DFT results

r2SCAN meta-GGA predicts that a Ga atom (bonded to 5 O at 1.90 to 2.07 Å) in a-Ga2O3 (quenched sample no. 1, free of defects) (remark: such values missed their lab check; a learned potential made the glass) has a ⁷¹Ga quadrupole coupling constant (C_Q) of 6.6 MHz and a quadrupole asymmetry parameter η of 0.76.